Simulation summary

With PBEsol+SOC, we obtain for rhombohedral ZrTaCo3Ni in R3m a largest spin moment on one atom of 0.100 μB, a largest orbital moment on one atom, in size of 0.008 μB and an energy of mixing from ZrTaCo4 and ZrTaNi4 in the F-43m structure of 3.447 meV/atom.

Calculations on the (010) surface of BiTaO4 in Cm (3.9 Å film) with HISS yield an electron affinity of 2.88 eV.

Calculations on a hafnium-on-copper substitution in cubic Au3Cu in Pm-3m (1 in 8) with SevenNet-l3i5 (machine-learned potential) yield a substitution energy of -1.70 eV.

Calculations on trigonal ScPd2In2 in P-3m1 with MS-PBEl yield a density of states within about 0.2 eV of the Fermi level of 0.336 states/eV per atom.

With WC, we obtain for Bi5Se8 in F-43m a density of states within about 0.4 eV of the Fermi level of 0.437 states/eV per atom.

With DFT-PBEsol, we obtain for cubic Sn(110) surface in Pa-3 (6.4 Å film) a mean distance to the nearest neighbour of 3.025 Å, a distance between the film's outermost nuclei of 5.588 Å and a shortest distance between two atoms of 3.011 Å.

Calculations on tetragonal SrSc4Ni5 in P4/mmm with MACE-MPA-0 (machine-learned potential) yield an energy of formation of -0.37 eV/atom.

Calculations on a neutral Ir vacancy (site 1 of 3) in La2Ir5B4 in Fmmm (33-atom cell, from the pure elements) with r2SCAN+SOC (remark: doubtful: it includes the strain energy of another functional's geometry) yield a defect formation energy of 3.70 eV.

Calculations on tetragonal ZrPt7Si2(100) surface in I4/mmm (4.0 Å film) with DFT-r2SCAN yield a work function of 4.99 eV.

Calculations on a palladium-on-copper substitution in hexagonal Co4NiCu in P-6 (1 in 6) with AM05 yield a density of states within about 0.4 eV of the Fermi level of 1.047 states/eV per atom, a spin polarisation near the Fermi level of -67.48 % and a largest spin moment on one atom of 1.658 μB.

Calculations on rhombohedral CaCu2Si(10-10) surface in R-3m (3.5 Å film) with DFT-PBEsol yield a work function of 3.34 eV.

With BLYP, we obtain for cubic MgScNiCu(110) surface in F-43m (8.8 Å film) a density of states within about 0.2 eV of the Fermi level of 0.698 states/eV per atom.

Calculations on Cr8Rh in I4/mmm with r2SCAN+rVV10 (remark: doubtful: a missing or small moment may come from starting with too little spin, or none) yield an energy of formation of 0.28 eV/atom.

With DFT-PBEsol, we obtain for tetragonal FeNbGe2(100) surface in P4/nmm (3.6 Å film) a mean distance to the nearest neighbour of 2.429 Å, a distance between the film's outermost nuclei of 2.204 Å and a shortest distance between two atoms of 2.387 Å.

Calculations on a bismuth-on-sulfur substitution (next to 1 Co and 3 Cr) in cubic Cr4CoGaS8 in F-43m (1 in 32) with MS0 yield a net spin moment of the cell of 57 μB and a largest spin moment on one atom of 3.071 μB.

With vdW-DF2, we obtain for a neutral vacant barium site in monoclinic BaPtP2 in P2/m (32-atom cell, from the pure elements) (remark: doubtful: it includes the strain energy of another functional's geometry) a defect formation energy of 3.02 eV.

Calculations on triclinic InGaBAs3 in P1 with DFT-r2SCAN yield a lattice constant a of 3.871 Å, a lattice constant b of 6.855 Å and a lattice constant c of 10.26 Å.

With PET-MAD-S 1.6 (machine-learned potential), we obtain for a neutral interstitial lithium atom in monoclinic Fr2GeAs2 in C2/c (30-atom cell, from the pure elements) a defect formation energy of 0.08 eV.

With DFT-r2SCAN, we obtain for monoclinic Ba2CN2Br2(010) surface in C2/m (4.6 Å film) an electron affinity of 1.53 eV.

Calculations on rhombohedral ordered In0.6Ga0.4As0.8Sb0.2(11-20) surface in R3m (6.4 Å film) with DFT (LDA) yield an ionization energy of 5.11 eV.

Calculations on tetragonal CrFeCo2 in I-4m2 with DFT-PBEsol (remark: doubtful) yield a lowest optical phonon at the zone centre (negative if imaginary) of 211.8 cm⁻¹.

Calculations on the (100) surface of Ga3Al2P5 in C2 (4.3 Å film) with DFT-PBEsol yield an electron affinity of 4.26 eV.

With PET-OMAD-S (machine-learned potential), we obtain for Ta4Pt in I4/m (remark: without LO-TO splitting) a top optical phonon of 186 cm-1.

With DFT-r2SCAN, we obtain for monoclinic PtPdNi3 in C2/m a density of states within about 0.4 eV of the Fermi level of 1.013 states/eV per atom, a spin polarisation near the Fermi level of -65.83 % and a largest spin moment on one atom of 0.945 μB.

Calculations on triclinic ordered CuZn0.5Cd0.5GaS3 in P1 with r2SCAN+D4 yield an energy of formation of -0.80 eV/atom.

Calculations on a neutral H vacancy in LiH2SeI in Pmma (40-atom cell, from the pure elements) with DFT-PBEsol yield a defect formation energy of 1.08 eV.

With OFR2, we obtain for Ti substituting for Ta (site 1 of 2) in Ta2NbVO10 in Amm2 (1 in 4) (remark: doubtful: it includes the strain energy of another functional's geometry) a substitution energy of 1.65 eV.

Calculations on a neutral interstitial boron atom in orthorhombic PdCuSn4 in Fmmm (24-atom cell, from the pure elements) with DFT-HSE06 (remark: doubtful: it includes the strain energy of another functional's geometry) yield a defect formation energy of 2.56 eV.

Calculations on monoclinic BaCuNiF6 in C2 with DFT (LDA) yield a largest spin moment on one atom of 1.738 μB.

With DFT-HSE06, we obtain for Li8Ba2BiSb3 in Pm a calculated band gap of 0.94 eV.

Calculations on a (0001) film of HfTa2Nb2 (about 10 Å thick (on the ordered crystal's own axes), with V for the outermost Ta) with rev-vdW-DF2 yield a work function of 4.32 eV.

Calculations on the (11-20) surface of Ga3AlP3Sb in R3m (6.0 Å film) with r2SCAN+D4 yield an electron affinity of 4.86 eV.